Au incorporated on the Cu sublattice (AuCu) (next to 8 Al, 5 Cu and 1 Ir) in IrCu5Al6 in Pmmm, orthorhombic (1 in 10) was studied in r2SCAN+rVV10, where its density of electronic states g(E) within roughly 0.4 eV on either side of the Fermi level equals 0.217 states/eV per atom. Mg3Zn2CdO6 in Pm, monoclinic was studied in DFT-r2SCAN, where its ΔH_f equals -2.18 eV per atom. Within DFT-r2SCAN, Sr2HfZrO6 in I4/m is found to have an electron band mass of 0.67 mₑ. A neutral vacant W site (VW) in ordered W0.5Mo0.5S2 in P-6m2, hexagonal (24-atom cell, from the pure elements) was studied in PET-MAD-S 1.6+D3(BJ) (machine-learned potential), where its defect formation enthalpy ΔH_f equals 5.63 eV. The neutral Sn self-interstitial (Sn(i)) in ordered Hf0.5Zr0.5Sn2S4Se2 in P1, triclinic (36-atom cell) was studied in DFT-r2SCAN, where its computed maximum gap around the Fermi energy equals 0.657 eV and its computed HOMO-LUMO energy gap ΔE_HL equals 0.000 eV. Within DFT (LDA), ordered Sc0.5In0.5N in P4/mmm, tetragonal is found to have an electron band mass of 0.12 mₑ. The (110) surface of TaVC2 in P4/mmm (4.3 Å film) was studied in revPBE+SOC, where its density of electronic states g(E) within roughly 0.2 eV on either side of the Fermi level equals 0.480 states/eV per atom. HgZnSeTe in P3m1 was studied in DFT-PBEsol, where its V/N equals 28.2 Å^3/atom. A (010)-oriented film of GaAl2As3 (about 12 Å thick ({110} on the underlying cubic axes)) was studied in revPBE, where its conduction band minimum below the vacuum level equals 3.82 eV. YInGe2O7 in C2 was studied in DFT-PBE, where its calculated density equals 5.011 g/cm3, its mean nearest-neighbour distance equals 1.851 Å, its unit-cell parameter a equals 6.926 Å, its b lattice parameter equals 9.073 Å, its c-axis length equals 4.964 Å and its ∠(a, c) of the conventional cell equals 101.6 degrees. sulvanite-type Cu3NbS4 was studied in r2SCAN+D3(BJ)-ATM, where its relative permittivity ε_r (electronic contribution, averaged over directions) equals 6.267, its static refractive index n(0) averaged over directions equals 2.503 and its birefringence Δn (n_e − n_o) equals 0.000. The (100) surface of PtPdSi in I-4m2 (10.1 Å film) was studied in DFT-r2SCAN, where its computed E_g equals 0.00 eV.